{"compound": "clean (110)-oriented GaAs surface", "system": "F atom (in FN; bonded to N) of reacted NF3 (split into FN (on As and Ga) and 2 × F (on Ga)), coverage 0.74 per nm²", "method": "r2SCAN ΔSCF on r2SCAN+rVV10 geometries", "remark": "not checked against measurements; other products may be lower", "initial-state component of the F 1s binding energy shift with respect to F bound to N in gaseous NF3 [eV]": -1.15}